First-principles data

InGaZnO4 in P2/m, N on O's site next to N on O's site, Ga and Zn ordered in rows, charge +2, spin 1, on the O site with 2 Ga and 2 Zn at a mean 1.99 Å and the O site with 3 In and 1 Zn at a mean 2.12 Å, about C1 symmetry, nucleus: N with 1 N at 1.29 Å, 1 Ga at 2.00 Å and 2 Zn at 2.08 to 2.19 Å, part of the defect, 1.29 Å from the atom with the most spin by r²SCAN on HSE06 geometries (remark: the ground state is unsure; in a test radical the isotropic part was over 25% off the all-electron value) => isotropic ¹⁴N hyperfine coupling a 22.2 MHz, axial ¹⁴N hyperfine coupling b (A∥ = a + 2b) -9.16 MHz
amorphous HfO2 with 6.7 OH per nm², Si atom (in SiH2; bonded to 2 H, and to 2 O of the surface) of reacted SiH2 (turned into H3OSi (with OH from the slab, on O)), coverage 0.84 per nm² by r²SCAN on r²SCAN+rVV10 geometries (remark: one small patch, and a learned potential made the glass; other products may be lower; less sure, as electrons probably drifted into a level that the hole pulls down) => Bader charge of Si (with the core hole, counting its charge) 2.60 e, adsorbate's gain of Bader electrons with the core hole (which overstates the charge transfer) 0.54
wurtzite gallium nitride in P6_3mc, Cd-Zn pair (Cd_Ga–Zn_Ga), charge 0, spin 1, about C1 symmetry, nucleus: N with 2 Ga at 1.91 to 1.93 Å, 1 Zn at 2.02 Å and 1 Cd at 2.17 Å, with the most spin by r²SCAN on HSE06 geometries => quadrupole coupling eQVzz/h of ¹⁴N 2.52 MHz, net spin on the atom (in its Voronoi cell) 0.480 electrons
a-InGaO (In:Ga = 1:5), In atom (bonded to 5 O at 2.06 to 2.18 Å), defect-free, quenched sample 3 by HSE06 on r²SCAN geometries (remark: such values missed their lab check, which had only other elements; a learned potential made the glass) => quadrupole coupling C_Q of ¹¹⁵In 268 MHz
reaction Mo((CH3)3CN)2(N(CH3)2)2* → Mo((CH3)3CN)2(N(CH3)2)* + N(CH3)2* on Mo/Si-terminated tetragonal MoSi2(110) by harmonic transition-state theory on rev-vdW-DF2 (remark: this method missed its lab check on barriers; only an estimate, as no saddle converged) => log10 of the forward rate constant in s⁻¹ (200 °C) 8.3, log10 of the forward rate constant in s⁻¹ (300 °C) 9.3, log10 of the forward rate constant in s⁻¹ (400 °C) 10.0, log10 of the backward rate constant in s⁻¹ (300 °C, per site at unit coverages) -2.0, log10 of the reaction probability per collision from the gas (300 °C) 0.0
α-cristobalite SiO2(101) with 4.9 single silanols per nm², band of the bend of CH bonded to two C and Ru (the 6th highest in wavenumber of 8 such; one mode per cell) at the reacting site after the step Ru(chd)(CO)3 → Ru(chd)(CO)2* + CO (chd = 1,3-cyclohexadiene), 1.6 nm² cell by DFT (PBEsol) (remark: such values missed their lab check in r2SCAN+rVV10; the product may have lower forms) => harmonic wavenumber 938 cm-1
diamond-cubic germanium in Fd-3m, S-vacancy complex (S_Ge–v_Ge), at the measured lattice, charge +1, spin 1/2, about Cs symmetry, nucleus: Ge with 3 Ge at 2.47 to 2.54 Å, 3.52 Å from the atom with the most spin, mean of 2 alike by PBEsol on HSE06 geometries (remark: probably depends on the cell's size; sensitive to the k-mesh; the isotropic part lacks core polarization) => isotropic ⁷³Ge hyperfine coupling a -27.5 MHz, axial ⁷³Ge hyperfine coupling b (A∥ = a + 2b) -1.73 MHz
W(NtBu)2(NMe2)2 adsorbed on chlorinated rutile TiO2(110), with 2.6 terminal Cl and 2.6 bridging Cl per nm², coverage 0.44 per nm², intact by r²SCAN+rVV10 (remark: not checked against measurements; the gap nearly closes, so it's sensitive to the cell and method; depends on the slab's thickness) => adsorption energy (negative if bound) -1.29 eV